Computed values

1. bare (111)-oriented platinum surface, ordered monolayer of the alcohol C10H5F17O (R-OH → RO* + ½ H2, R = 1H,1H,2H,2H-perfluorodecyl), areal density 2.5 nm⁻², 1-molecule supercell: rev-vdW-DF2 (remark: this kind of calculation missed its lab check) coating thickness t (highest atom of the surface before coating to highest atom of the monolayer, H ignored) 10.8 Å
2. bare (0001)-oriented titanium surface, ordered monolayer of the amine C12H27N (R-NH2 → RNH2*, R = dodecyl), areal density 3.85 nm⁻², 2-molecule supercell: rev-vdW-DF2 (remark: this kind of calculation missed its lab check; r2SCAN+rVV10's magnetism here may be an artefact; without spin, though the layer may be magnetic) coating thickness t (highest atom of the surface before coating to highest atom of the monolayer, H ignored) 12.6 Å
3. bare (10-10)-oriented AlN surface, ordered monolayer of the alcohol C18H38O (R-OH → RO* + H*, R = octadecyl, H* on a surface anion), areal density 4.32 nm⁻², 2-molecule supercell: rev-vdW-DF2 (remark: this kind of calculation missed its lab check) coating thickness t (highest atom of the surface before coating to highest atom of the monolayer, H ignored) 18.4 Å
4. clean hexagonal La2O3(0001) slab, ordered monolayer of the carboxylic acid C7H6O2 (R-COOH → RCOO* + H*, R = phenyl, H* on a surface anion), areal density 4.99 nm⁻², 2-molecule supercell: rev-vdW-DF2 (remark: this kind of calculation missed its lab check; includes a rearrangement of the surface) coating thickness t (highest atom of the surface before coating to highest atom of the monolayer, H ignored) 6.1 Å
5. bare (110)-oriented RuO2 surface, ordered monolayer of the amine C4H11N (R-NH2 → RNH2*, R = butyl), areal density 3.4 nm⁻², 2-molecule supercell: rev-vdW-DF2 (remark: this kind of calculation missed its lab check; r2SCAN+rVV10's magnetism here may be an artefact; without spin, though the layer may be magnetic) coating thickness t (highest atom of the surface before coating to highest atom of the monolayer, H ignored) 4.1 Å
6. bare rutile TiO2(110), ordered monolayer of C6H6O (R-OH → RO* + H*, R = phenyl, H* on a surface anion), 2.61 molecules per nm², 1 per cell: rev-vdW-DF2 (remark: this kind of calculation missed its lab check; sensitive to the slab's thickness) coating thickness t (highest atom of the surface before coating to highest atom of the monolayer, H ignored) 3.2 Å
7. bare (10-10)-oriented GaN surface, ordered monolayer of the phosphonic acid C12H11O3P (R-PO(OH)2 → RPO3H* + H*, R = biphenyl-4-yl, H* on a surface anion), areal density 4.06 nm⁻², 2-molecule supercell: rev-vdW-DF2 (remark: this kind of calculation missed its lab check; protons moved, so the layer isn't quite the equation's product) coating thickness t (highest atom of the surface before coating to highest atom of the monolayer, H ignored) 10.6 Å
8. bare (111)-oriented rhodium surface, ordered monolayer of the carboxylic acid C12H25NO2 (R-COOH → RCOO* + ½ H2, R = 11-aminoundecyl), areal density 5.36 nm⁻², 1-molecule supercell: rev-vdW-DF2 (remark: this kind of calculation missed its lab check) coating thickness t (highest atom of the surface before coating to highest atom of the monolayer, H ignored) 17.9 Å
9. bare tetragonal SrTiO3(001), TiO2-ended, ordered monolayer of the phosphonic acid C8H19O3P (R-PO(OH)2 → RPO3H* + H*, R = octyl, H* on a surface anion), areal density 2.2 nm⁻², 2-molecule supercell: rev-vdW-DF2 (remark: this kind of calculation missed its lab check) coating thickness t (highest atom of the surface before coating to highest atom of the monolayer, H ignored) 9.0 Å
10. bare (110)-oriented tantalum surface, ordered monolayer of the thiol C12H23F3S (R-SH → RS* + ½ H2, R = 12,12,12-trifluorododecyl), areal density 3.72 nm⁻², 2-molecule supercell: rev-vdW-DF2 (remark: this kind of calculation missed its lab check) coating thickness t (highest atom of the surface before coating to highest atom of the monolayer, H ignored) 13.8 Å
11. bare (110)-oriented NiAl surface, ordered monolayer of the carboxylic acid C13H26O2 (R-COOH → RCOO* + ½ H2, R = dodecyl), areal density 3.46 nm⁻², 2-molecule supercell: rev-vdW-DF2 (remark: this kind of calculation missed its lab check) coating thickness t (highest atom of the surface before coating to highest atom of the monolayer, H ignored) 12.2 Å